PET-OMat-S (machine-learned potential) predicts that rhombohedral PtNiSi₄ (space group R3̄m) has an elastic constant C44 of 19.25 GPa, a Poisson's ratio (Voigt–Reuss–Hill average) of 0.431, a longitudinal sound velocity vl (polycrystalline) of 4.902 km s⁻¹, a S-wave velocity of the polycrystalline material of 1.710 km s⁻¹ and a θD from the mean sound velocity of 235.0 K. DFT (PBE) predicts that LiAuPbN2 (space group P-4m2) has a theoretical energy band gap of 0.0 eV. DFT (PBE) gives monoclinic GaIn₂BP₄ (space group Pm) ([010], [001] shear strain component = +3%) a nearest-neighbor distance averaged over all atoms of 2.228 Å, a shortest bond length from Ga to its first coordination sphere of 2.353 Å and a longest Ga–neighbour distance in the first coordination sphere of 2.564 Å. DFT (PBEsol) gives R8 Sn (space group R-3) a near-Fermi-level density of states (DOS, window half-width ≈ 0.2 eV) of 0.207 states/eV per atom and an energy relative to the diamond cubic phase of 41.97 meV per atom. DFT (PBE) gives A15 Ti₃Pt (ε_[111] = -1.5%, uniaxial) a near-Fermi-level density of states (DOS, window half-width ≈ 0.2 eV) of 1.234 states/eV per atom, a ΔE vs. the undeformed cell of 1.790 meV per atom and a σ (uniaxial, tension positive) of -2.178 GPa. DFT (PBEsol) predicts that GeSi15 (space group P3m1) (+2.4% shear strain between [0001] and [11-20]) has a theoretical direct gap Eg,dir of 0.835 eV. DFT (PBEsol) predicts that rhombohedral ordered PtGe₀.₂₅Si₀.₇₅ (space group R3m) has a mass density of 12.96 g/cm³, a nearest-neighbor distance averaged over all atoms of 2.493 Å, a unit-cell parameter a of 6.955 Å, a unit-cell edge length c of 8.601 Å and an average distance from the Pt site to its 13 nearest neighbors of 2.938 Å. PET-OMAD-S (machine-learned potential) predicts that monoclinic ordered Sn₀.₄Ge₀.₆Se₀.₄Te₀.₆ (space group Cm) has an atomic volume of 27 Å^3/atom. MACE-MPA-0 (machine-learned potential) predicts that tetragonal Ba₂AlTaO₆ (space group P4/mmm) (remark: without LO-TO splitting) has a top zone-centre optical mode of 657 cm⁻¹. DFT-LDA gives trigonal ZrS₂ (space group P3̄m1) an atomic volume of 21 Å^3/atom. GFN1-xTB (tight binding) predicts that rhombohedral ordered Ge₀.₂Si₀.₈C (space group R3m) has an atomic volume of 11 Å^3/atom. DFT (PBEsol) gives monoclinic HfGeSi₄O₁₂ (space group C2) an E_form of -2.7 eV/atom. r2SCAN meta-GGA predicts that cubic CrAu₇ (space group Fm3̄m) has a near-Fermi-level density of states (DOS, window half-width ≈ 0.2 eV) of 0.273 states/eV per atom, a spin polarization around the Fermi energy of -24.30 % and a highest spin moment of any atom of 3.883 Bohr magnetons. GFN1-xTB (tight binding) gives InGaN2 (space group P-4m2) (+2% uniaxial strain along [110]) an atomic volume of 15 Å^3/atom. DFT (PBE) predicts that tetragonal TmFe₂Sb₂ (space group P4/nmm) has an E_form of -0.2 eV/atom. DFT (PBE) gives TiRuIr2O8 (space group Cmm2) (+0.8% uniaxial strain along [010]) an atomic volume of 11 Å^3/atom. DFT (PBEsol) predicts that a nanosheet of ordered In₀.₅Ga₀.₅S₀.₅Se₀.₅ (under an in-plane biaxial strain of +0.5%) has a hole eff. mass (directional harmonic avg.) of 2.736 m_e, a ΔE vs. the undeformed cell of 0.256 meV per atom and an average in-plane stress (tensile positive) of 0.426 N/m. DFT (PBE) predicts that stannite-type CuZn₂InSe₄ (P = 1 GPa) has a unit-cell parameter a of 5.768 Å, a unit-cell edge length c of 11.56 Å, a mass density of 5.395 g/cm³, a nearest-neighbor distance averaged over all atoms of 2.461 Å, a shortest bond length from Se to its first coordination sphere of 2.420 Å and a longest Se–neighbour distance in the first coordination sphere of 2.625 Å. r2SCAN meta-GGA predicts that hexagonal ordered Ta₀.₅Nb₀.₅Co₂ (space group P6̄m2) (FM ordering) has a near-Fermi-level density of states (DOS, window half-width ≈ 0.4 eV) of 1.302 states/eV per atom, a spin polarization around the Fermi energy of -12.49 % and a highest spin moment of any atom of 1.463 Bohr magnetons. GFN1-xTB (tight binding) predicts that trigonal ordered WS₀.₅Se₁.₅ (space group P3m1) (ε_[11̄00] = -0.5%, uniaxial) has a ΔE vs. the undeformed cell of 0.242 meV per atom and a σ (uniaxial, tension positive) of -0.888 GPa. PBE0@PBE gives SnGeSi2O8 (space group Pmmm) (+0.75% shear strain between [100] and [001]) a theoretical direct gap Eg,dir of 4.403 eV. mBJ predicts that cubic ordered Mg₀.₅Zn₀.₅Al₂O₄ (space group F4̄3m) has a theoretical energy band gap of 6.2 eV. DFT (PBE) gives a nanosheet of BiSBr (under an in-plane biaxial strain of +0.75%) an electron affinity χ of 5.0 eV. SevenNet-l3i5 (machine-learned potential) gives rhombohedral ScRuFe₂O₆ (space group R3) an atomic volume of 11 Å^3/atom.